wurtzite AlN, gallium replacing aluminum adjacent to a vacancy on the nitrogen sublattice, charge -2, spin 1/2, about Cs symmetry, nucleus: Al with 4 N at 1.88 to 1.91 Å, 3.32 Å from the atom with the most spin, mean of 2 alike by DD-PBE0 on HSE06 geometries (remark: the isotropic part lacks core polarization) -> isotropic ²⁷Al HFCC 15.6 MHz, ²⁷Al anisotropic hyperfine constant b (A∥ = a + 2b) 1.05 MHz